Computed values

SnPbSb2O4Cl2 [Amm2] was studied in MACE-MPA-0 (machine-learned potential) (remark: doubtful: the cell and its end members may not have kept one structure), where its energy of mixing from PbSbO2Cl and SnSbO2Cl in the Cmcm structure equals -4.008 meV/atom.